First-principles data

When the (0 0 1) surface of Rh3Ni4 (space group I4/mmm, #139) (12.2-Å-thick slab) is calculated with DFT (LDA) (remark: doubtful: it includes the strain energy of another functional's geometry), the surface energy σ is 3.11 J/m^2.

When the (11-20) surface of Zr4Sb2AsP (space group P-3m1, #164) (5.7-Å-thick slab) is calculated with DFT (r2SCAN) (remark: doubtful: it includes the strain energy of another functional's geometry), the surface energy σ is 1.49 J/m^2.

When the (10-10) surface of MnCoGe (space group P-62m, #189) (5.3-Å-thick slab) is calculated with DFT (r2SCAN), the surface energy σ is 1.69 J/m^2.

We ran hybrid DFT (HSE06) on the (11-20) surface of SnGe3 (space group R-3, #148) (5.2-Å-thick slab) (remark: doubtful: it includes the strain energy of another functional's geometry) and found that its surface energy σ is 0.59 J/m^2.

We ran DFT (r2SCAN) on the (0 0 1) surface of Au3Ga2Al (space group Pmmn, #59) (10.5-Å-thick slab) and found that its surface energy σ is 0.70 J/m^2.

We ran DFT (PBEsol) on the (100) surface of Cu2AlTeSe2 (space group Cmc21) (11.8 Å film) and found that its surface energy σ is 0.36 J/m^2.

We ran r2SCAN+SOC on the (1 0 0) surface of CaRuRhC2 (space group I-4m2, #119) (7.4-Å-thick slab) and found that its surface energy σ is 1.43 J/m^2.

When the (001) surface of NbSi (space group P213) (10.0 Å film) is calculated with WC (remark: doubtful: it includes the strain energy of another functional's geometry), the surface energy σ is 2.11 J/m^2.

When the (11-20) surface of MgBeZnTe3 (space group P3m1, #156) (6.4-Å-thick slab) is calculated with MACE-MPA-0 (machine-learned potential), the surface energy σ is 0.23 J/m^2.

When the (0 1 0) surface of PbSnS2 (space group C2/m, #12) (10.3-Å-thick slab) is calculated with DFT (LDA) (remark: doubtful: it includes the strain energy of another functional's geometry), the surface energy σ is 0.54 J/m^2.

We ran SevenNet-0 (machine-learned potential) on the (1 0 0) surface of VPd2 (space group Immm, #71) (6.7-Å-thick slab) and found that its surface energy σ is 1.82 J/m^2.

When the (1 1 0) surface of Sc4ZrRu5 (space group P4/mmm, #123) (4.5-Å-thick slab) is calculated with DFT (PBEsol), the surface energy σ is 2.07 J/m^2.

We ran DFT (PBEsol) on the (1 1 0) surface of B2 SmTl (11.0-Å-thick slab) and found that its surface energy σ is 0.70 J/m^2.

We ran r2SCAN+rVV10 on the (0 1 0) surface of SrMgSn (space group Pnma, #62) (9.7-Å-thick slab) (remark: doubtful: it includes the strain energy of another functional's geometry) and found that its surface energy σ is 0.91 J/m^2.

When the (11-20) surface of Zr3N2 (space group R3m) (6.4 Å film) is calculated with PET-OMat-S (machine-learned potential), the surface energy σ is 1.84 J/m^2.

We ran DFT (PBEsol) on the (1 1 0) surface of Ag7Cu3 (space group P4mm, #99) (4.0-Å-thick slab) and found that its surface energy σ is 1.26 J/m^2.